{"compound": "H in place of one Ti atom 1.0 Å below the Si-terminated C54-TiSi2(111) surface", "system": "axes a < b < c, H sits at the side of the vacancy, whose formation is included", "method": "rev-vdW-DF2", "remark": "the clean surface is partly reconstructed", "H height above the topmost atoms of the clean surface [angstrom]": 0.65, "H offset from the lattice site [angstrom]": 2.12, "distance between H and the closest Si atom [angstrom]": 1.51, "Bader effective charge of H [e]": -0.58, "largest shift in a host atom's position [angstrom]": 0.30}
{"compound": "amorphous SiO₂ surface with an OH density of 4.1 nm⁻²", "system": "reaction O-H* + HfCp(OMe)3 → O-Hf(C5H5)(OMe)2* + MeOH (HfCp(OMe)3 = (cyclopentadienyl)trimethoxohafnium) at a full inhibitor layer of acetic acid (bound by AcOH + OH* → C2H3O2* + H2O; 3.4 per nm²), surface cell area 1.45 nm², p = 10 Pa", "method": "transition-state theory on optB88-vdW//r²SCAN+rVV10", "remark": "not checked against measurements; one patch of a glass that a learned potential made; the slab has a lower form; with estimated vibrations", "kB T² d ln k/dT for the reaction from the adsorbed state at 250 °C [eV]": 0.52, "log10 of the surface reaction rate constant relative to the adsorbed state, k in s⁻¹, T = 250 °C": 8.1, "decadic logarithm of the reverse reaction rate constant, k in s⁻¹, at 250 °C": 10.5, "log10 of the reactive uptake coefficient at 250 °C": -5.8}
{"compound": "rock salt-type AlN:Ca,Zr (4.17% Ca, 4.17% Zr, relative to all cations)", "system": "stress-free, Al₄₄Ca₂Zr₂N₄₈ SQS supercell, one configuration", "method": "r²SCAN+rVV10", "average QTAIM atomic charge of Al [e]": 2.54, "average QTAIM atomic charge of Zr [e]": 2.38, "average QTAIM atomic charge of Ca [e]": 1.37, "average QTAIM atomic charge of N [e]": -2.48}
{"compound": "zinc-blende Si₀.₅Ge₀.₅", "space_group": "F4̄3m, no. 216", "system": "complex formed by interstitial hydrogen and a vacant silicon site, ordered alloy, q = -2, S = 1/2, near-Cs symmetry", "method": "r²SCAN on HSE06 geometries", "spin population summed over all Ge atoms [electrons]": 0.59, "spin population summed over all H atoms [electrons]": 0.03, "spin population summed over all Si atoms [electrons]": 0.38}
{"compound": "CpH adsorbed on Si-terminated TaSi2(10-12)", "method": "optB88-vdW//rev-vdW-DF2", "remark": "the same calculation in rev-vdW-DF2 missed its lab check", "adsorption energy E_ads (negative = bound) [eV]": -1.24, "reaction energy of formation from gaseous CH₄ and gaseous H₂ [eV]": 4.74}
{"compound": "amorphous mixed oxide of indium, gallium and zinc in the atomic proportions 2:1:2", "system": "O atom (bonded to 2 In and 2 Zn; 2.79 Å from the defect) at an O vacancy holding one H (charge -1; as H on metal; the missing O was bonded to 2 Ga and 1 Zn; nearest metals Zn at 1.7 Å, Ga at 1.8 Å, Ga at 2.6 Å, Zn at 2.9 Å and In at 3.2 Å)", "method": "LAK on r²SCAN geometries", "remark": "such values missed their lab check; a learned potential made the glass; it may ionize in a larger cell; metals trap two of the electrons, and in HSE06 such forms are almost never as stable as charge +1; includes a lasting rearrangement of the glass", "nuclear quadrupole coupling constant C_Q of ¹⁷O [MHz]": -1.75}
{"compound": "the gas-phase ion-pair formation e⁻ + IrCp(C2Me2) → Ir(C2Me2)⁺ + Cp⁻ + e⁻", "system": "C2Me2: 2-butyne", "method": "r²SCAN-D4//ωB97X-D3(BJ)", "remark": "not checked against measurements; a ground state's spin is unsure", "thermochemical reaction threshold ΔE(0 K) [eV]": 9.89}
{"compound": "reaction Al(dmap)(CH3)* → Al(CH3)* + dmap* on Al/Ni-terminated NiAl(110)", "system": "dmap: 1-dimethylamino-2-propoxide", "method": "harmonic transition-state theory on rev-vdW-DF2", "remark": "this method missed its lab check on barriers; no saddle was found on the path", "log10 of the forward rate coefficient in s⁻¹ at 200 °C": 4.7, "log10 of the forward rate coefficient in s⁻¹ at 300 °C": 6.4, "log10 of the forward rate coefficient in s⁻¹ at 400 °C": 7.7, "log10 kb (s⁻¹ per site, unit coverages) at 300 °C": 11.8}
{"compound": "second intermediate in the aqueous cleavage of the Si-O bond of Si(OH)2F-OSiH3 (a cluster model of SiO2) by HF with H3O⁺", "system": "3 further explicit waters, etchant at 1 mol/L, its parts already together, associative path; at this point: adduct", "method": "ωB97M-V/SMD//B3LYP-D4", "Si-O Wiberg bond order (bond to the leaving group)": 0.40, "partial charge on the central Si from IAO population analysis [e]": 1.99, "leaving-oxygen IAO charge [e]": -0.85}
{"compound": "amorphous SiC:H dielectric whose H atomic fraction is 42% (represented by Si₄₀C₄₄H₆₀)", "system": "reaction Si-CH3 + HCl → Si-Cl + CH4 of one molecule with one Si-CH3 bond, at one 1.89 Å bond picked as typical, with the attacked Si bonded to 3 C and 1 Si, and the leaving C to 3 H and 1 Si at angles of 107°, 107° and 119° to the bond", "method": "r²SCAN on r²SCAN+rVV10 geometries", "remark": "barely checked against measurements; the glass is a bond-switching model; probably about 0.2 eV too low, to judge by coupled cluster on molecules; the highest of 2 saddles", "TS energy (relative to the isolated molecule and bare glass) [eV]": 1.84, "barrier to reaction from the molecule's energetically most favourable state beside the bond [eV]": 2.09}
{"compound": "the gas-phase dissociative electron attachment e⁻ + ZnH(vinyl) → Zn(vinyl) + H⁻", "method": "r²SCAN-D4//ωB97X-D3(BJ)", "remark": "not checked against measurements", "thermochemical reaction threshold ΔE(0 K) [eV]": 2.65}
{"compound": "gas-phase dissociative electron attachment e⁻ + Ni(MeCp)(allyl) → Ni(allyl)⁻ + MeCp", "method": "PBE0-D3(BJ)//ωB97X-D3(BJ)", "remark": "not checked against measurements", "thermochemical reaction threshold ΔE(0 K) [eV]": 2.98}
{"compound": "reaction Rh(EtCp)* + O* → Rh* + cyclo[C(CH2CH3)(O)CHCHCHCH]* on Rh(211)", "method": "harmonic transition-state theory on RPBE//rev-vdW-DF2", "remark": "the saddle is only one stage's, and another may be higher; DFT didn't follow the whole path", "log10 k_fwd (s⁻¹ per site, unit coverages) at 200 °C": -10.8, "log10 k_fwd (s⁻¹ per site, unit coverages) at 300 °C": -6.8, "log10 k_fwd (s⁻¹ per site, unit coverages) at 400 °C": -3.9, "log10 kb (s⁻¹ per site, unit coverages) at 300 °C": 4.9}
{"compound": "adsorbed SiBr₃CH₃ on Si-terminated Mo₃Si(110)", "method": "rev-vdW-DF2", "remark": "this method missed its lab check on binding energies; an adsorbed state has a lower form, perhaps behind a barrier", "harmonic Gibbs free energy of adsorption at 10 Pa and 200 °C [eV]": 0.64, "harmonic Gibbs free energy of adsorption at 10 Pa and 300 °C [eV]": 0.89, "harmonic Gibbs free energy of adsorption at 10 Pa and 400 °C [eV]": 1.15}
{"compound": "tetragonal (P42/nmc) HfO₂ doped with 12.5 at.% Sn (cation basis)", "system": "stress-free, Hf₂₈Sn₄O₆₄ SQS supercell, one configuration", "method": "r²SCAN+rVV10", "remark": "the tetragonal cell is distorted, and is tetragonal only on average", "average QTAIM atomic charge of Sn [e]": 2.59, "average QTAIM atomic charge of Hf [e]": 2.74, "average QTAIM atomic charge of O [e]": -1.36}
{"compound": "a-InGaZnO₄ (low density, 4.75 g/cc)", "system": "O atom (bonded to 1 In and 2 Ga; 3.21 Å from the defect) at interstitial H (charge +1; as a hydroxyl; nearest metals In at 2.5 Å, In at 2.6 Å, In at 2.7 Å, Zn at 2.9 Å and Ga at 3.2 Å)", "method": "DFT-r2SCAN", "remark": "such values missed their lab check; a learned potential made the glass", "nuclear quadrupole coupling constant C_Q of ¹⁷O [MHz]": 5.22, "EFG asymmetry parameter η": 0.42}